DFT results

compound; space group; system; functional; result
Pb2GeSn; #156; biaxially strained by -2.4% in the (0001) plane, cell otherwise fixed; DFT (PBEsol); wavenumber of the lowest-lying optical phonon at the Brillouin zone centre (negative if imaginary) 15.55 1/cm
Be4CdS5; #119; -; r2SCAN meta-GGA; mean atomic volume 16.3 Å3/atom